1. ordered PbSe0.2Te0.8 (I4/mmm), (110)-oriented surface, 6.4 Å thick film: PET-MAD-S 1.6 (machine-learned potential) γ_surf 0.15 J/m^2
2. CoAuAgGa (P4mm), (110)-oriented surface, 4.1 Å thick film: PET-OMat-S (machine-learned potential) γ_surf 0.92 J/m^2
3. CaMgS2 (R-3m), (10-10) surface, 6.7 Å film: MACE-MPA-0 (machine-learned potential) γ_surf 0.87 J/m^2
4. GaBN2 (P3m1), (11-20)-oriented surface, 4.3 Å thick film: vdW-DF-cx (remark: doubtful: it includes the strain energy of another functional's geometry) γ_surf 1.46 J/m^2
5. stishovite (SiO2) (P42/mnm), (100) surface, 10.5 Å film: DFT-PBEsol γ_surf 1.34 J/m^2; vs observed: SiO2 (phase not stated): mean surface energy = 0.2577 J/m² (powder, filler surface in air, sum of dispersion and polar components, gravimetric wetting measurement)
6. rock salt tantalum monocarbide (Fm-3m), (110)-oriented surface, 6.3 Å thick film: vdW-DF-cx (remark: doubtful: it includes the strain energy of another functional's geometry) γ_surf 3.85 J/m^2; vs observed: TaC (phase not stated): mean surface energy = 1.29 J/m² (1373 K)
7. VMn2Si (Fm-3m), (110) surface, 7.9 Å film: CHGNet 0.3.0 (machine-learned potential) γ_surf 1.39 J/m^2
8. hafnium mononitride (P6_3/mmc), (10-10)-oriented surface, 10.8 Å thick film: BLYP (remark: doubtful: it includes the strain energy of another functional's geometry) γ_surf 1.51 J/m^2
9. ordered Mg0.25Cd0.25Zn0.5O (Amm2), (010)-oriented surface, 7.9 Å thick film: DFT (LDA) γ_surf 2.70 J/m^2
10. CaBrCl (P2/m), (110) surface, 7.1 Å film: PET-OMAD-S+D3(BJ) (machine-learned potential) γ_surf 0.41 J/m^2
11. indium(III) arsenide (Pa-3), (001)-oriented surface, 11.1 Å thick film: PET-OMat-S+D3(BJ) (machine-learned potential) γ_surf 0.60 J/m^2; vs observed: InAs (F-43m): surface energy = 0.43 J/m² (single crystal, (110) face, indentation)
12. wurtzite boron monophosphide, (10-10)-oriented surface, 8.3 Å thick film: DFT-PBE (remark: doubtful: it includes the strain energy of another functional's geometry) γ_surf 1.51 J/m^2
13. PbSnSeTe (R3m), (11-20)-oriented surface, 8.9 Å thick film: LAK (remark: doubtful: it includes the strain energy of another functional's geometry) γ_surf 0.12 J/m^2
14. FeB-type MnB (Pnma), (001) surface, 6.2 Å film: MACE-MPA-0 (machine-learned potential) γ_surf 2.98 J/m^2
15. beta-NaFeO2-type magnesium silicon nitride, (100)-oriented surface, 10.6 Å thick film: PET-OMat-S (machine-learned potential) γ_surf 1.86 J/m^2
16. cubic indium(III) nitride, (110)-oriented surface, 14.1 Å thick film: PBE+D3 (remark: doubtful: it includes the strain energy of another functional's geometry) γ_surf 1.55 J/m^2